Simulation summary

When a neutral Al vacancy in trigonal Al3CuLa3Si2 [P31m] (supercell of 27 atoms) is calculated with r²SCAN, the density of states within about 0.4 eV of the Fermi energy is 0.443 states/eV per atom.
We ran SOGGA11 on a neutral Te vacancy (site 1 of 5) in TiMo3Se3Te5 [P1] (24-atom cell, from the pure elements) (remark: doubtful: it includes the strain energy of another functional's geometry) and found that its energy of formation is 2.5 eV.
When the (111) surface of Rh6Al2B [Fm-3m] (18.0 Å film) is calculated with MACE-MPA-0 (machine-learned potential), the E_surf is 2.0 J/m2.
We ran LDA on Si substituting for Ni in B2 NiAl [Pm-3m] (1 in 16) and found that its density of states within about 0.4 eV of the Fermi energy is 0.363 states/eV per atom.